With HSE06-D3//r2SCAN+rVV10, we obtain for HNMe2 adsorbed on bare amorphous Al2O3 (associative (non-dissociative) adsorption at 0.90 nm⁻²) (remark: not checked against measurements; one small patch, and a learned potential made the glass) an E_slab+ads − E_slab − E_ads,free of -1.88 eV.
With r2SCAN with a full core hole, we obtain for an O atom (neighbours Zn at 1.91 Å (which has 4 O), In at 2.06 Å (5 O), In at 2.14 Å (4 O); 3.15 Å from the defect) at an O vacancy (charge 0; the missing O was bonded to 1 In and 3 Zn; nearest metals In at 1.4 Å, Zn at 1.9 Å, Zn at 2.0 Å, Zn at 2.2 Å and Zn at 3.2 Å) in a-In–Ga–Zn–O with cation ratio In:Ga:Zn = 2:1:3 (remark: such values missed their lab check; a learned potential made the glass) a shift in the O K-edge absorption threshold with respect to the same atom without the defect of -0.67 eV and an O K-edge XAS spectral centroid relative to that of the same atom in the absence of the defect of 0.00 eV.
With ωB97M-V//ωB97X-D3(BJ), we obtain for gaseous NbF4(NHtBu) (name: (tert-butylamido)tetrafluoroniobium) a Nb-centred 4d character of the orbital holding the additional electron in the structurally relaxed anion of 74 %, a F-centred 2p character of the orbital holding the additional electron in the structurally relaxed anion of 14 %, a proportion of the added electron's orbital lying outside the occupied shells of the free atoms at the optimized anion geometry of 8 % and an rms radius of the added electron's orbital at the anion equilibrium geometry of 1.4 Å.
Calculations on polar Pca2₁ HfO₂ containing Er on 6.25% of cation sites together with compensating O-site vacancies on 1.56% of O sites (biaxially strained (-2%) (001) film, single Hf₃₀Er₂O₆₃ SQS, coherent polarization reversal, O-crossing path through Pbcm (cation planes traversed)) with LDA (remark: the same calculation in r2SCAN+rVV10 missed its lab check; real films switch at far lower fields) yield an intrinsic coercive field from the maximum slope of the switching path, forward of 22.3 MV/cm and a theoretical intrinsic coercivity from the steepest slope of the polarization-reversal path, backward of 22.9 MV/cm.